crystal; symmetry; theory; remark; ΔE_mix vs. Fm-3m Fe3Co and Fm-3m Fe3Ni [meV per atom]
Fe6CoNi; P4/mmm; HSE06; doubtful: it includes the strain energy of another functional's geometry; -14.76
Co3Fe12Ni; Pm-3m, #221; HSE06; doubtful: it includes the strain energy of another functional's geometry; -8.000